Simulation summary

When CB electrons in tetragonal Hg2SeS (I-42d, No. 122) is calculated with r2SCAN with spin–orbit coupling (remark: The undoped crystal's own electrons and holes change the coefficient by 10 μV/K or more up to 10¹⁸ per cm³ at 300 K, up to 10¹⁹ at 600 K and up to 10¹⁹ at 900 K, and the second set's often at heavier doping and lower temperature too. Those values hang on the gap, and on giving electrons and holes the same relaxation time. r2SCAN can close a real gap. HSE06 gives these bands a gap of 0.01 eV), the Seebeck coefficient at 600 K (doping 1e+18 per cm³) is -44 μV/K and the Seebeck coefficient at 600 K (doping 1e+19 per cm³) is -71 μV/K.
We ran HSE06 with spin–orbit coupling on free holes in orthorhombic Cu2MoO4 (Fddd, No. 70) and found that its Seebeck coefficient at 600 K (doping 1e+18 per cm³) is 629 μV/K, its Seebeck coefficient at 600 K (doping 1e+19 per cm³) is 431 μV/K, its Seebeck coefficient at 600 K (doping 1e+20 per cm³) is 238 μV/K and its Seebeck coefficient at 600 K (doping 1e+21 per cm³) is 83 μV/K.
We ran r2SCAN with spin–orbit coupling on CB electrons in monoclinic CuP3O8 (C2/m, No. 12) and found that its Seebeck coefficient at 600 K (doping 1e+18 per cm³) is -533 μV/K, its Seebeck coefficient at 600 K (doping 1e+19 per cm³) is -337 μV/K, its Seebeck coefficient at 600 K (doping 1e+20 per cm³) is -156 μV/K and its Seebeck coefficient at 600 K (doping 1e+21 per cm³) is -66 μV/K.
We ran HSE06 with spin–orbit coupling on electrons in Ba2CaUO6 (P21/c) (remark: The electrons are so heavy that they may hop rather than move in bands, which the calculation assumes) and found that its Seebeck coefficient at 600 K (doping 1e+18 per cm³) is -816 μV/K, its Seebeck coefficient at 600 K (doping 1e+19 per cm³) is -617 μV/K, its Seebeck coefficient at 600 K (doping 1e+20 per cm³) is -418 μV/K and its Seebeck coefficient at 600 K (doping 1e+21 per cm³) is -213 μV/K.
We ran r2SCAN with spin–orbit coupling on CB electrons in CeMg2Si2-type BaPd2As2 (remark: The undoped crystal's own electrons and holes change the coefficient by 10 μV/K or more up to 10²¹ per cm³ at 300 K, up to 10²¹ at 600 K and up to 10²¹ at 900 K, and the second set's often at heavier doping and lower temperature too. Those values hang on the overlap, and on giving electrons and holes the same relaxation time. r2SCAN can close a real gap) and found that its Seebeck coefficient at 600 K (doping 1e+18 per cm³) is -12 μV/K, its Seebeck coefficient at 600 K (doping 1e+19 per cm³) is -12 μV/K, its Seebeck coefficient at 600 K (doping 1e+20 per cm³) is -12 μV/K and its Seebeck coefficient at 600 K (doping 1e+21 per cm³) is -7 μV/K.
We ran HSE06 with spin–orbit coupling on free holes in orthorhombic SrLa3MgAlO8 (Amm2, No. 38) and found that its Seebeck coefficient at 600 K (doping 1e+18 per cm³) is 769 μV/K, its Seebeck coefficient at 600 K (doping 1e+19 per cm³) is 571 μV/K, its Seebeck coefficient at 600 K (doping 1e+20 per cm³) is 373 μV/K and its Seebeck coefficient at 600 K (doping 1e+21 per cm³) is 181 μV/K.
When CB electrons in rhombohedral Ba3SrZn2W2O12 (R3m, No. 160) is calculated with HSE06 with spin–orbit coupling, the Seebeck coefficient at 600 K (doping 1e+18 per cm³) is -746 μV/K, the Seebeck coefficient at 600 K (doping 1e+19 per cm³) is -548 μV/K, the Seebeck coefficient at 600 K (doping 1e+20 per cm³) is -350 μV/K and the Seebeck coefficient at 600 K (doping 1e+21 per cm³) is -160 μV/K.
We ran r2SCAN with spin–orbit coupling on CB electrons in cubic GaTaF6 (Fm-3m, No. 225) (remark: The electrons are so heavy that they may hop rather than move in bands, which the calculation assumes) and found that its Seebeck coefficient at 600 K (doping 1e+18 per cm³) is -824 μV/K, its Seebeck coefficient at 600 K (doping 1e+19 per cm³) is -626 μV/K, its Seebeck coefficient at 600 K (doping 1e+20 per cm³) is -427 μV/K and its Seebeck coefficient at 600 K (doping 1e+21 per cm³) is -226 μV/K.
When CB electrons in tetragonal Mg3AsN (P4/mbm, No. 127) is calculated with r2SCAN with spin–orbit coupling, the Seebeck coefficient at 600 K (doping 1e+18 per cm³) is -576 μV/K, the Seebeck coefficient at 600 K (doping 1e+19 per cm³) is -380 μV/K, the Seebeck coefficient at 600 K (doping 1e+20 per cm³) is -198 μV/K and the Seebeck coefficient at 600 K (doping 1e+21 per cm³) is -69 μV/K.
We ran HSE06 on free holes in rock-salt praseodymium mononitride and found that its Seebeck coefficient at 600 K (doping 1e+18 per cm³) is 450 μV/K, its Seebeck coefficient at 600 K (doping 1e+19 per cm³) is 478 μV/K, its Seebeck coefficient at 600 K (doping 1e+20 per cm³) is 292 μV/K and its Seebeck coefficient at 600 K (doping 1e+21 per cm³) is 137 μV/K.
We ran HSE06 with spin–orbit coupling on electrons in 2H-LiNbS2 (P63/mmc) and found that its Seebeck coefficient at 600 K (doping 1e+18 per cm³) is -670 μV/K, its Seebeck coefficient at 600 K (doping 1e+19 per cm³) is -473 μV/K, its Seebeck coefficient at 600 K (doping 1e+20 per cm³) is -279 μV/K and its Seebeck coefficient at 600 K (doping 1e+21 per cm³) is -116 μV/K.
We ran r2SCAN with spin–orbit coupling on CB electrons in rhombohedral Bi3ScO6 (R-3, No. 148) and found that its Seebeck coefficient at 600 K (doping 1e+18 per cm³) is -683 μV/K, its Seebeck coefficient at 600 K (doping 1e+19 per cm³) is -485 μV/K, its Seebeck coefficient at 600 K (doping 1e+20 per cm³) is -289 μV/K and its Seebeck coefficient at 600 K (doping 1e+21 per cm³) is -111 μV/K.
We ran HSE06 with spin–orbit coupling on free holes in hexagonal NaNbS2 (P6_3/mmc, No. 194) and found that its Seebeck coefficient at 600 K (doping 1e+18 per cm³) is 522 μV/K, its Seebeck coefficient at 600 K (doping 1e+19 per cm³) is 327 μV/K, its Seebeck coefficient at 600 K (doping 1e+20 per cm³) is 152 μV/K and its Seebeck coefficient at 600 K (doping 1e+21 per cm³) is 83 μV/K.
When free holes in rhombohedral InNbO3 (R-3, No. 148) is calculated with r2SCAN with spin–orbit coupling (remark: The undoped crystal's own electrons and holes change the coefficient by 10 μV/K or more up to 10¹⁸ per cm³ at 900 K, and the second set's often at heavier doping and lower temperature too. Those values hang on the gap, and on giving electrons and holes the same relaxation time. r2SCAN usually makes a gap too narrow. HSE06 gives these bands a gap of 1.53 eV), the Seebeck coefficient at 600 K (doping 1e+18 per cm³) is 513 μV/K, the Seebeck coefficient at 600 K (doping 1e+19 per cm³) is 317 μV/K, the Seebeck coefficient at 600 K (doping 1e+20 per cm³) is 140 μV/K and the Seebeck coefficient at 600 K (doping 1e+21 per cm³) is 39 μV/K.
When CB electrons in wurtzite GeSi (P6_3mc, No. 186) is calculated with r2SCAN with spin–orbit coupling (remark: The undoped crystal's own electrons and holes change the coefficient by 10 μV/K or more up to 10¹⁸ per cm³ at 600 K and up to 10¹⁹ at 900 K, and the second set's often at heavier doping and lower temperature too. Those values hang on the gap, and on giving electrons and holes the same relaxation time. r2SCAN usually makes a gap too narrow. HSE06 gives these bands a gap of 0.91 eV), the Seebeck coefficient at 600 K (doping 1e+18 per cm³) is -660 μV/K, the Seebeck coefficient at 600 K (doping 1e+19 per cm³) is -494 μV/K, the Seebeck coefficient at 600 K (doping 1e+20 per cm³) is -298 μV/K and the Seebeck coefficient at 600 K (doping 1e+21 per cm³) is -117 μV/K.
When CB electrons in orthorhombic TiSn3O8 (Immm, No. 71) is calculated with r2SCAN with spin–orbit coupling, the Seebeck coefficient at 600 K (doping 1e+18 per cm³) is -672 μV/K, the Seebeck coefficient at 600 K (doping 1e+19 per cm³) is -474 μV/K, the Seebeck coefficient at 600 K (doping 1e+20 per cm³) is -283 μV/K and the Seebeck coefficient at 600 K (doping 1e+21 per cm³) is -121 μV/K.